DFT results

Compound, Case, Theory, Remark, Minimum pseudocubic lattice parameter [angstrom], Intermediate pseudocubic lattice parameter [angstrom], Largest of the three pseudocubic cell lengths [angstrom]
"P21/c-phase ZrO2 doped with strontium (3.12% of cations), with oxygen vacancies on 1.56% of oxygen sites for charge compensation and on another 3.12% without compensation", "stress-free, one quasi-random Zr31SrO61 cell", r²SCAN, not checked against measurements, 5.153, 5.237, 5.319
tetragonal (P42/nmc) ZrO2 with C on 3.12% of the anion sites and compensating vacancies on 3.12% of the O sites, "stress-free, Zr32C2O60 cell", HSE06, not checked against measurements, 5.089, 5.095, 5.155
"monoclinic (P21/c) HfO2 with Y on 12.5% of the cation sites and compensating vacancies on 3.12% of the O sites, with the dopants filling adjacent cation planes in turn, normal to the polar phase's b axis", "stress-free, Hf28Y4O62 cell", HSE06, not checked against measurements, 5.178, 5.201, 5.313
t-Hf0.5Zr0.5O2 (space group P42/nmc) co-doped with 6.25% Al and 3.12% Ti on cation sites plus 1.56% compensating V_O per O site, "stress-free, one quasi-random Zr15Hf14Al2TiO63 cell", PBEsol, "not checked against measurements; the tetragonal cell is distorted, and is tetragonal only on average", 5.046, 5.054, 5.179
"ZrO2:Sc,Cl (antipolar Pbca, Sc = 6.25% of cations, Cl = 3.12% of anions)", "stress-free, one quasi-random Zr30Sc2O62Cl2 cell", LDA, not checked against measurements, 5.007, 5.052, 5.236
Sn-alloyed polar Pca2₁ ZrO2 with Sn on 6.25% of cation sites, "clamped to the polar phase's (001) plane at +2% biaxial strain, in its own lowest orientation, one quasi-random Zr30Sn2O64 cell", LDA, not checked against measurements, 4.950, 5.114, 5.321
polar orthorhombic (Pca21) Hf0.5Zr0.5O2 with Sr on 3.12% of the cation sites and compensating vacancies on 1.56% of the O sites, "clamped to the polar phase's (001) plane at +1% biaxial strain, in its own lowest orientation, one quasi-random Zr16Hf15SrO63 cell", PBEsol, not checked against measurements, 5.018, 5.090, 5.305
antipolar orthorhombic (Pbca) HfO2 with Gd on 6.25% of the cation sites and compensating vacancies on 1.56% of the O sites, "clamped to the polar phase's (001) plane at +2% biaxial strain, in its own lowest orientation, one quasi-random Hf30Gd2O63 cell", r²SCAN, not checked against measurements, 4.969, 5.150, 5.372